compound, case, functional, remark, quadrupole coupling C_Q of ⁶⁷Zn [MHz]
non-crystalline Ga-Zn oxide of metal composition Ga:Zn = 1:5, "Zn atom (bonded to 4 O at 1.93 to 2.03 Å) (the lower in coupling of 2 such), defect-free, melt-quenched sample 3", LAK on r2SCAN geometries, such values missed their lab check; a learned potential made the glass, -17.8